Task: estimate the r²SCAN result for an In atom (bonded to 5 O; 3.91 Å from the defect) at interstitial H (charge -1; as H on metal; nearest metals Zn at 1.6 Å, In at 2.0 Å, Zn at 2.5 Å, Zn at 2.5 Å and Ga at 3.0 Å) in amorphous InGaZnO₄ (remark: not checked against measurements; a learned potential made the glass; usually not the lowest form at this charge; without the cell's charged background, about 0.2 eV higher per unit of positive charge; with the core hole its sign may differ).
Answer: initial-state In 1s core-level shift (CLS) from the mean In binding energy in the defect-free film -0.39 eV and ΔEB(In 1s, initial state) with respect to the same site in the defect-free cell -0.27 eV